DFT results

Compound & Case & Functional & Remark & Energy of the transition state less that on the clean surface, both relative to the gas [eV] \\
\hline
reaction Ru(EtCp)2* → Ru(cyclo[C(CHCH3)CHCHCHCH])(EtCp)* + H* on Ru(0001) precovered with 10.1 H per nm² & surface cell area 1.59 nm² & RPBE//rev-vdW-DF2 & the search may have missed a lower arrangement of the layer & 0.37 \\
reaction MoH2Cp2* → MoH2(Cp)* + (Cp)* on Mo(110) precovered with 4.6 H per nm² & surface cell area 1.75 nm² & RPBE//rev-vdW-DF2 & the clean surface was searched harder than the layer; the clean surface's value is doubtful & 0.09 \\
the reaction CO2* → CO* + O* on Rh(211) precovered with 15.0 O per nm² & 1.07 nm² cell & r2SCAN+rVV10//rev-vdW-DF2 & the same calculation in rev-vdW-DF2 missed its lab check on clean surfaces' barriers; the barrier may be too high, as the path starts above the reactants' lowest state; the layer rearranges into a higher form than its reference, and a lower one may exist; the search may have missed a lower arrangement of the layer; the slab's lower magnetic state isn't used; it binds differently on the clean surface & 2.38 \\